At the DFT-r2SCAN level, cubic MnPd₃ [Pm3̄m] (same cell size and shape as MnNi₃) shows a mean distance to the nearest neighbour of 2.509 Å and a mean distance from the Pd site to its 12 nearest neighbours of 2.509 Å.

At the DFT-r2SCAN level, rhombohedral Hg₂Zn₃Se₄Te [R3m] (+1% biaxial (0001) strain at constant perpendicular cell length) shows a mean distance to the nearest neighbour of 2.554 Å, a shortest distance from Hg to its first shell of neighbours of 2.656 Å and a longest distance from Hg to its first shell of neighbours of 2.671 Å.

At the DFT-r2SCAN level, CsInS2 [C2/c] (on the lattice of CsGaS2) shows a mean distance to the nearest neighbour of 2.728 Å and a mean distance from the In site to its 4 nearest neighbours of 2.462 Å.

At the DFT-r2SCAN level, Hf2TiRh [P4/mmm] (on the lattice of Hf2MnRh) shows a mean distance to the nearest neighbour of 2.747 Å and a mean distance from the Ti site to its 8 nearest neighbours of 2.803 Å.

According to DFT-r2SCAN, tetragonal Ti₄PtLi [P4/mmm] (-2.4% biaxial (110) strain at constant perpendicular cell length) has a mean distance to the nearest neighbour of 2.720 Å, a shortest distance from Ti to its first shell of neighbours of 2.682 Å and a longest distance from Ti to its first shell of neighbours of 3.390 Å.

At the r²SCAN+rVV10 level, hexagonal MoVSe₄ [P6̄m2] (same cell size and shape as MoVS₄) shows a mean distance to the nearest neighbour of 2.463 Å and a mean distance from the Se site to its 3 nearest neighbours of 2.463 Å.

According to r²SCAN+D3(BJ), 1T-HfS2 [P-3m1] (+1.5% shear strain between [1-100] and [11-20]) has a mean distance to the nearest neighbour of 2.534 Å, a shortest distance from S to its first shell of neighbours of 2.534 Å and a longest distance from S to its first shell of neighbours of 2.547 Å.

At the DFT-r2SCAN level, Ba2YO4 [I4/mmm] (on the lattice of Ba2InO4) shows a mean distance to the nearest neighbour of 2.249 Å and a mean distance from the Y site to its 6 nearest neighbours of 2.155 Å.

According to DFT-r2SCAN, tetragonal YTaSb [P4/nmm] (same cell size and shape as YHfSb) has a mean distance to the nearest neighbour of 3.015 Å and a mean distance from the Ta site to its 8 nearest neighbours of 2.990 Å.

According to DFT-r2SCAN, tetragonal AgNi₂AlO₄ [I4̄2m] (+2.4% biaxial (110) strain at constant perpendicular cell length) has a mean distance to the nearest neighbour of 1.896 Å, a shortest distance from Ag to its first shell of neighbours of 2.351 Å and a longest distance from Ag to its first shell of neighbours of 2.370 Å.

According to r²SCAN+D3(BJ), triclinic GaClBr₂ [P1] (same cell size and shape as InClBr₂) has a mean distance to the nearest neighbour of 2.496 Å and a mean distance from the Ga site to its 6 nearest neighbours of 2.529 Å.

At the DFT-r2SCAN level, orthorhombic CdHg₃Se₂Te₂ [Cmm2] (same cell size and shape as MgHg₃Se₂Te₂) shows a mean distance to the nearest neighbour of 2.703 Å and a mean distance from the Cd site to its 4 nearest neighbours of 2.735 Å.

At the DFT-r2SCAN level, half-Heusler TaIrGe (same cell size and shape as TaIrSi) shows a mean distance to the nearest neighbour of 2.564 Å and a mean distance from the Ge site to its 4 nearest neighbours of 2.564 Å.

According to DFT-r2SCAN, stannite Ag₂CdSnS₄ (same cell size and shape as Ag₂ZnSnS₄) has a mean distance to the nearest neighbour of 2.427 Å and a mean distance from the Cd site to its 4 nearest neighbours of 2.498 Å.

According to DFT-r2SCAN, rhombohedral Cd₂Mn₅Te₇ [R3m] (same cell size and shape as Cd₂Zn₅Te₇) has a mean distance to the nearest neighbour of 2.689 Å and a mean distance from the Mn site to its 4 nearest neighbours of 2.685 Å.

At the DFT-r2SCAN level, cubic Ta₃PtN [Pm3̄m] (same cell size and shape as V₃PtN) shows a mean distance to the nearest neighbour of 2.117 Å and a mean distance from the Ta site to its 2 nearest neighbours of 1.955 Å.